Calculated properties

[DFT-r2SCAN] Si_db + Cl (site back-bonded to three Si) near the interface of an Al2O3 film on a Si(001) substrate, 0.9 Å beneath the top (001) surface of Si in contact with Al2O3, interface 1 (remark: one site in one model; the site was built around H, so may be tight; a lower structure may be missing; the passivant also bonds to other atoms; not checked against measurements): passivation energy relative to Cl2 molecules (negative if exothermic) with the Fermi level at Si midgap = -1.33 eV, energy change on passivation by HCl, giving off 1/2 H2, with the Fermi level at the centre of the silicon band gap (negative if energy is released) = -0.36 eV
[DFT-r2SCAN] V_O + Cl near the interface of a-Al2O3 on a-InGaZnO4, 0.2 Å into the a-InGaZnO4 from interface 1 (remark: one site in one model; a lower structure may be missing; not checked against measurements): ΔE_pass relative to Cl2 molecules, E_F at mid-gap of a-InGaZnO4 (negative = exothermic) = -0.84 eV, energy change on passivation from HCl, evolving 1/2 H2, with the Fermi level at midgap of amorphous InGaZnO4 (exothermic < 0) = 0.13 eV
[DFT-HSE06] V_O + Cl near the interface of a-HfO2 on a-In2O3, 5.4 Å into the a-HfO2 from interface 1 (remark: one site in one model; a nearby site is lower; a lower state of another sort isn't counted; a lower structure may be missing; not checked against measurements): ΔE_pass relative to Cl2 molecules, E_F at mid-gap of a-In2O3 (negative = exothermic) = -0.72 eV, energy change on passivation from HCl, evolving 1/2 H2, with the Fermi level at midgap of amorphous In2O3 (exothermic < 0) = 0.26 eV
[HISS] Ga dangling bond (backed by three N) with added Cl near the interface of Al2SiO5 on GaN(0001), 0.8 Å into the GaN from its (0001) gallium-face interface with Al2SiO5 (interface 1) (remark: one site in one model; the site was built around H, so may be tight; a lower structure may be missing; the passivant also bonds to other atoms; not checked against measurements): E_pass (vs. Cl2 molecules, E_F at GaN midgap, exothermic if negative) = 0.04 eV, passivation reaction energy (negative if exothermic) from HCl, releasing 1/2 H2 (Fermi level at mid-gap of GaN) = 1.06 eV
[HISS] a Si dangling bond (backed by one Ge, one O and one Si) with added Cl near the interface of HfO2/SiO2 on Si0.5Ge0.5(001) strained to Si, 0.6 Å into the Si0.5Ge0.5 from interface 1, the upper (001) face of Si0.5Ge0.5 against SiO2 (remark: one site in one model; the site was built around H, so may be tight; a lower structure may be missing; not checked against measurements): E_pass (vs. Cl2 molecules, E_F at Si0.5Ge0.5 midgap, exothermic if negative) = -2.66 eV, passivation reaction energy (negative if exothermic) from HCl, releasing 1/2 H2 (Fermi level at mid-gap of Si0.5Ge0.5) = -1.64 eV
[DFT-HSE06] Ge_db + Cl (site back-bonded to three Ge) near the interface of an Al2O3 film on a Ge(001) substrate, 0.5 Å from the bottom Al2O3/Ge(001) interface (interface 2), on the Ge side (remark: one site in one model; the site was built around H, so may be tight; a lower structure may be missing; not checked against measurements): passivation energy relative to Cl2 molecules (negative if exothermic) with the Fermi level at Ge midgap = -1.00 eV, energy change on passivation by HCl, giving off 1/2 H2, with the Fermi level at the centre of the germanium band gap (negative if energy is released) = -0.02 eV